We ran SevenNet-l3i5 (machine-learned potential) on monoclinic NbTa2TiC4 in No. 8 and found that its lowest optical phonon at the zone centre (negative if imaginary) is 91.76 cm⁻¹. We ran LDA on cubic Fe3Ge in No. 221 and found that its lowest optical phonon at the zone centre (negative if imaginary) is 171.3 cm⁻¹. We ran SevenNet-0 (machine-learned potential) on monoclinic In3BN4 in No. 6 and found that its lowest optical phonon at the zone centre (negative if imaginary) is -441.5 cm⁻¹. We ran PET-OMAD-S (machine-learned potential) on tetragonal InLa6Mg in No. 123 and found that its lowest optical phonon at the zone centre (negative if imaginary) is 16.98 cm⁻¹. We ran PBEsol on PbSrTiZrO6 in F-43m and found that its lowest optical phonon at the zone centre (negative if imaginary) is -140.3 cm⁻¹ and its mean electronic relative permittivity is 6.490. When rhombohedral Sb in R-3m (+2% biaxial strain in the (0001) plane, other dimensions held) is calculated with MACE-MPA-0 (machine-learned potential), the lowest optical phonon at the zone centre (negative if imaginary) is 119.3 cm⁻¹. We ran rigid-ion Morse (force field) on orthorhombic Ti3SrBa2O9 in No. 25 (uniaxial strain ∥ [010]: -1%) (remark: doubtful) and found that its lowest optical phonon at the zone centre (negative if imaginary) is 102.4 cm⁻¹. We ran PET-OMat-S (machine-learned potential) on trigonal SnSi5 in No. 156 and found that its lowest optical phonon at the zone centre (negative if imaginary) is 66.29 cm⁻¹. We ran PBEsol on trigonal Mg2BaP2 in No. 164 and found that its lowest optical phonon at the zone centre (negative if imaginary) is 106.8 cm⁻¹. We ran MACE-MPA-0 (machine-learned potential) on CoPt2NiSi4 in Pm and found that its lowest optical phonon at the zone centre (negative if imaginary) is 87.74 cm⁻¹. We ran PET-OMat-S (machine-learned potential) on orthorhombic Ru3MoZr2Si3 in No. 38 and found that its lowest optical phonon at the zone centre (negative if imaginary) is 106.7 cm⁻¹. We ran PBEsol on rhombohedral MgSiN2 in No. 160 and found that its lowest optical phonon at the zone centre (negative if imaginary) is 198.1 cm⁻¹. When orthorhombic C in No. 69 (uniaxial strain ∥ [100]: -1%) is calculated with rev-vdW-DF2, the lowest optical phonon at the zone centre (negative if imaginary) is 854.7 cm⁻¹. When NaSrHg2 in Fm-3m is calculated with PBEsol, the lowest optical phonon at the zone centre (negative if imaginary) is 45.03 cm⁻¹. We ran LDA on tetragonal Sn2CGe in No. 115 and found that its lowest optical phonon at the zone centre (negative if imaginary) is 81.95 cm⁻¹. We ran PET-OMAD-S (machine-learned potential) on orthorhombic Al2In3N2Sb3 in No. 44 and found that its lowest optical phonon at the zone centre (negative if imaginary) is 20.31 cm⁻¹. When In2GaSc3N6 in Cm is calculated with PET-MAD-S 1.6 (machine-learned potential), the lowest optical phonon at the zone centre (negative if imaginary) is 84.39 cm⁻¹. We ran PET-MAD-S 1.6 (machine-learned potential) on GaZn in P4/mmm and found that its lowest optical phonon at the zone centre (negative if imaginary) is 66.78 cm⁻¹. We ran rVV10 on orthorhombic Sn2SSe in No. 31 (at 4 GPa) and found that its lowest optical phonon at the zone centre (negative if imaginary) is 34.11 cm⁻¹. When In2AlAs2Sb in Imm2 (+1% uniaxial strain along [001]) is calculated with LDA, the lowest optical phonon at the zone centre (negative if imaginary) is 45.94 cm⁻¹. We ran PBEsol on tetragonal AlInP2 in No. 115 (uniaxial strain ∥ [001]: +0.5%) and found that its lowest optical phonon at the zone centre (negative if imaginary) is 96.74 cm⁻¹ and its mean electronic relative permittivity is 9.550. When chalcopyrite BeSnAs2 in I-42d (+0.5% uniaxial strain along [110]) is calculated with PET-OMAD-S+D3(BJ) (machine-learned potential), the lowest optical phonon at the zone centre (negative if imaginary) is 69.75 cm⁻¹. We ran SevenNet-0 (machine-learned potential) on orthorhombic SnGe2O6 in No. 21 and found that its lowest optical phonon at the zone centre (negative if imaginary) is -116.4 cm⁻¹. We ran PBEsol on monoclinic ScLuSi2O7 in No. 5 and found that its lowest optical phonon at the zone centre (negative if imaginary) is 123.2 cm⁻¹. We ran PBEsol on an ultrathin sheet of CdO (at the lattice parameters of SnO) and found that its lowest optical phonon at the zone centre (negative if imaginary) is 70.59 cm⁻¹. We ran PBE on wurtzite InSb in No. 186 and found that its lowest optical phonon at the zone centre (negative if imaginary) is 24.84 cm⁻¹. When 2H-Ge (biaxially strained by +1.2% in the (0001) plane) is calculated with Tersoff (force field), the lowest optical phonon at the zone centre (negative if imaginary) is 108.1 cm⁻¹. When monoclinic Zn2Mg5O7 in No. 12 is calculated with PBE, the lowest optical phonon at the zone centre (negative if imaginary) is 126.6 cm⁻¹. We ran PET-OMat-S (machine-learned potential) on orthorhombic Ni4Co2PtMn in No. 25 and found that its lowest optical phonon at the zone centre (negative if imaginary) is 117.2 cm⁻¹. When rhombohedral Sc4InN5 in No. 166 is calculated with PBE, the lowest optical phonon at the zone centre (negative if imaginary) is 94.70 cm⁻¹, the mean electronic relative permittivity is 10.26 and the long-wavelength refractive index (mean over directions) is 3.202. When HgZn2Te3 in P63mc is calculated with r²SCAN, the lowest optical phonon at the zone centre (negative if imaginary) is 17.78 cm⁻¹. We ran SevenNet-l3i5 (machine-learned potential) on ScTaO4 in Cmc21 and found that its lowest optical phonon at the zone centre (negative if imaginary) is 28.62 cm⁻¹.